S5SeSn2Zr [P3m1] / LDA+SOC / calculated minimum direct energy gap: 1.029 eV
Al3O6Sc [P-6m2] / HSE06 / calculated minimum direct energy gap: 4.964 eV
Ga2HfMgO6 [R3], uniaxially strained by -2.4% along [11-20] / r2SCAN / calculated minimum direct energy gap: 4.415 eV
GaPt2SbZr2 [I-42d], +2.4% [110] uniaxial strain, lateral dimensions fixed / HSE06 / calculated minimum direct energy gap: 1.270 eV
CsH4Rb3Se4 [P1], -3% [100] uniaxial strain, lateral dimensions fixed / DD-RSH-CAM / calculated minimum direct energy gap: 5.221 eV
BaAg2TiF8 [P2/m], -0.75% biaxial strain in the (100) plane / B3PW91 / calculated minimum direct energy gap: 3.901 eV
Cs2KInBr4 [P2/m], at 1.5 GPa / HSE06 / calculated minimum direct energy gap: 3.810 eV
AsKNaRb [P6_3mc] / PBEsol / calculated minimum direct energy gap: 0.158 eV